First-principles data

With r2SCAN+rVV10, we obtain for AgSn2SeS3 (R-3m) an interband part of Im ε(ω) at a photon energy of 3 eV of 5.3 and an interband part of Im ε(ω) at a photon energy of 5 eV of 9.5.